r2SCAN+rVV10 run on Cu2 K1 S4 Ta1 (Ama2), metal: K finished: reduction potential vs. K = 2.13 V, specific capacity for the first step of reduction by potassium = 28 mAh/g, oxidative decomposition voltage relative to potassium metal = 2.73 V, first-step K extraction capacity = 56 mAh/g